Q: What does TASK give for a triply Si-backbonded Si dangling-bond defect with additional O close to where HfSiO4 meets the (001) face of silicon (in the silicon layer, 0.6 Å away from interface 2 with HfSiO4, bottom (001) face) (remark: one site in one model; one charge is only metastable; a lower structure may be missing; the passivant also bonds to other atoms; the defect moves or rebonds away from this site; includes a wider rearrangement of the stack; its rebonding leaves an atom further out short of a bond; the same calculation in HSE06 missed its lab check)?
A: The (+1/-1) charge transition level above the Si VBM is -0.55 eV.